(Ca, Zr)-codoped w-GaN with Ca on 8.33% and Zr on 8.33% of cation sites, (0001)-oriented film at 0% biaxial strain, single Ga40Ca4Zr4N48 special quasirandom structure by DFT-r2SCAN (remark: not checked against measurements) -> low-frequency dielectric constant for E ⊥ c, clamped cell 10.65, clamped static relative permittivity along the c axis 12.73
underdense amorphous InGaZnO4 of density 5.53 g/cm³, O atom (bonded to 3 In; to 4 In without the defect; 3.84 Å from the defect) at interstitial H (charge -1; as H on metal; nearest metals In at 1.7 Å, Ga at 2.9 Å, In at 2.9 Å, Ga at 3.4 Å and Ga at 3.5 Å) by HSE06 on r²SCAN geometries (remark: such values missed their lab check; a learned potential made the glass; usually not the lowest form at this charge; includes a lasting rearrangement of the glass) -> ¹⁷O quadrupolar coupling constant C_Q 4.54 MHz